DFT results

At the DFT (r2SCAN) level, ordered Sr₀.₂₅Ca₀.₇₅Te in Cmmm, No. 65 shows a mean atomic volume of 34 Å^3/atom.
According to DFT (PBEsol), As1 Sc2 Se1 in P4/mmm, No. 123 has a bulk elastic modulus of 93 GPa.
At the DFT (PBEsol) level, Cd1 Pb3 S2 Se2 in R3̄m, No. 166 shows a mean atomic volume of 25 Å^3/atom.
According to DFT (PBEsol), Cs1 N2 in I4/mmm, No. 139 has a DOS within ~0.2 eV of EF of 0.630 states/eV per atom, an average Fermi velocity of 3.903 10⁵ m/s, a direction-averaged ωp of 3.463 eV, a bare in-plane plasma frequency ωp,ab of 2.992 eV, a ħω_p,c of 4.252 eV and a ρ0λ averaged over transport directions of 18.33 10⁻¹⁶ Ω m².
At the hybrid DFT (HSE06) level, Ba2CaAu in P4/mmm shows a calculated energy gap of 0.0 eV.
According to DFT (r2SCAN), In2 La1 Y1 Zn2 in P3̄m1, No. 164 has an enthalpy of formation of -0.6 eV atom⁻¹.
At the GFN1-xTB (tight binding) level, C3 Ge5 in Cm, No. 8 (biaxial ε∥ = -1%, (001) plane) shows a DOS within ~0.2 eV of EF of 0.170 states/eV per atom, an energy relative to the unstrained structure of 1.214 meV per atom and an average in-plane normal stress (+ tensile, − compressive) of -0.815 GPa.
According to DFT (r2SCAN), Al1 Si3 W2 in P4mm, No. 99 has an enthalpy of formation of -0.3 eV atom⁻¹.